DFT results

cubic potassium cadmium fluoride [Pm-3m] was studied in BLYP, where its E_form equals -2.59 eV/atom.